ZrTaRu2 (space group P4/mmm) | LDA | D(E) averaged from about 0.2 eV below to about 0.2 eV above EF 0.820 states/eV per atom | mean carrier speed at the Fermi energy 3.421 10⁵ m/s